## Fe6CoSi [P4/mmm]
r2SCAN meta-GGA results
average partial charge on iron by Bader partitioning: 0.08 e
average partial charge on cobalt by Bader partitioning: -0.19 e
average partial charge on silicon by Bader partitioning: -0.30 e

## TlHgGaCl4 [C2/m]
r²SCAN+rVV10 results
average partial charge on thallium by Bader partitioning: 0.78 e
average partial charge on mercury by Bader partitioning: 0.06 e
average partial charge on gallium by Bader partitioning: 1.64 e
average partial charge on chlorine by Bader partitioning: -0.62 e

## Na$_{4}$MgBr$_{6}$ [Cc]
r²SCAN+rVV10 results
average partial charge on sodium by Bader partitioning: 0.88 e
average partial charge on magnesium by Bader partitioning: 1.69 e
average partial charge on bromine by Bader partitioning: -0.87 e

## La2Fe2O7 [Fd-3m]
r²SCAN+U results
average partial charge on lanthanum by Bader partitioning: 2.15 e
average partial charge on iron by Bader partitioning: 1.98 e
average partial charge on oxygen by Bader partitioning: -1.18 e

## CsRb$_{2}$CrF$_{6}$ [P$\bar{1}$]
r²SCAN+U results
average partial charge on cesium by Bader partitioning: 0.92 e
average partial charge on rubidium by Bader partitioning: 0.91 e
average partial charge on chromium by Bader partitioning: 2.05 e
average partial charge on fluorine by Bader partitioning: -0.80 e

## Na9Sn4 [P63/mmc]
r2SCAN meta-GGA results
average partial charge on sodium by Bader partitioning: 0.76 e
average partial charge on tin by Bader partitioning: -1.70 e

## Co$_{2}$N (dicobalt nitride) [Pnnm]
r2SCAN meta-GGA results
average partial charge on cobalt by Bader partitioning: 0.63 e
average partial charge on nitrogen by Bader partitioning: -1.26 e

## Cs$_{3}$Na$_{2}$AgF$_{9}$ [P$\bar{3}$m1]
r2SCAN meta-GGA results
average partial charge on cesium by Bader partitioning: 0.92 e
average partial charge on sodium by Bader partitioning: 0.90 e
average partial charge on silver by Bader partitioning: 1.70 e
average partial charge on fluorine by Bader partitioning: -0.70 e

## KGaBiH [P3m1]
r²SCAN+rVV10 results
average partial charge on potassium by Bader partitioning: 0.79 e
average partial charge on gallium by Bader partitioning: 0.34 e
average partial charge on bismuth by Bader partitioning: -0.62 e
average partial charge on hydrogen by Bader partitioning: -0.51 e

## Ag2Hf3OF12 [R-3m]
r2SCAN meta-GGA results
average partial charge on silver by Bader partitioning: 0.85 e
average partial charge on hafnium by Bader partitioning: 2.90 e
average partial charge on oxygen by Bader partitioning: -1.31 e
average partial charge on fluorine by Bader partitioning: -0.76 e

## NbNiRhIr [Pmmm]
r2SCAN meta-GGA results
average partial charge on niobium by Bader partitioning: 1.52 e
average partial charge on nickel by Bader partitioning: -0.06 e
average partial charge on rhodium by Bader partitioning: -0.54 e
average partial charge on iridium by Bader partitioning: -0.92 e

## perovskite CuSeO3 [Pnma]
r2SCAN meta-GGA results
average partial charge on copper by Bader partitioning: 1.24 e
average partial charge on selenium by Bader partitioning: 2.09 e
average partial charge on oxygen by Bader partitioning: -1.11 e

## Pd$_{3}$Au$_{4}$Zn$_{2}$ [C2/m]
r2SCAN meta-GGA results
average partial charge on palladium by Bader partitioning: -0.10 e
average partial charge on gold by Bader partitioning: -0.22 e
average partial charge on zinc by Bader partitioning: 0.58 e

## C15H17N3O3 [P-1]
r²SCAN+rVV10 results
average partial charge on carbon by Bader partitioning: 0.42 e
average partial charge on hydrogen by Bader partitioning: 0.08 e
average partial charge on oxygen by Bader partitioning: -1.18 e
average partial charge on nitrogen by Bader partitioning: -1.33 e

## Ag$_{2}$Zn$_{5}$Al [Pbam]
r2SCAN meta-GGA results
average partial charge on silver by Bader partitioning: -0.51 e
average partial charge on zinc by Bader partitioning: 0.03 e
average partial charge on aluminum by Bader partitioning: 0.87 e

## C$_{8}$H$_{6}$Br$_{3}$NO [Pca2$_{1}$]
r²SCAN+rVV10 results
average partial charge on carbon by Bader partitioning: 0.22 e
average partial charge on hydrogen by Bader partitioning: 0.14 e
average partial charge on oxygen by Bader partitioning: -1.23 e
average partial charge on nitrogen by Bader partitioning: -1.34 e
average partial charge on bromine by Bader partitioning: -0.02 e